{"formula": "orthorhombic intermetallic CuPd2Al4", "sg": "Cmmm", "xc": "HSE06", "calculated band gap [eV]": 0.00}